Computed values

WReS4, sheet
functional: DFT (PBE)
enthalpy of formation: -0.53 eV/atom

KScZr2O6 in Amm2
functional: r2SCAN+D3(BJ)
remark: doubtful: it includes the strain energy of another functional's geometry
enthalpy of formation: -3.34 eV/atom

HfTi3C3N in R3m
functional: LAK
remark: doubtful: it includes the strain energy of another functional's geometry
enthalpy of formation: -1.19 eV/atom

InCu7O4 in C2/m
functional: DFT (PBE)
enthalpy of formation: -0.41 eV/atom

NbW2 in I4/mmm
functional: DFT (PBE)
enthalpy of formation: -0.06 eV/atom

KRbPb2O3 in R-3m
functional: MACE-MPA-0 (machine-learned potential)
enthalpy of formation: -1.32 eV/atom

WPt6Al6 in Cm
functional: PET-OMat-S (machine-learned potential)
enthalpy of formation: -0.63 eV/atom

CsRbH2 in P4/mmm
functional: PBE+SOC
enthalpy of formation: -0.33 eV/atom

NbWCo6 in P-6m2
functional: r2SCAN+rVV10
remark: doubtful: it includes the strain energy of another functional's geometry
enthalpy of formation: 0.03 eV/atom

beta-InSe
functional: r2SCAN+D3(BJ)
remark: doubtful: it includes the strain energy of another functional's geometry
enthalpy of formation: -0.66 eV/atom
observed: InSe (phase not stated): formation enthalpy = -120 kJ/mol

Ba2SnTiO6 in Amm2
functional: MS2
remark: doubtful: it includes the strain energy of another functional's geometry
enthalpy of formation: -2.86 eV/atom

Fe12Ni8B6Sn3 in Fm-3m
functional: DFT (PBE)
enthalpy of formation: -0.18 eV/atom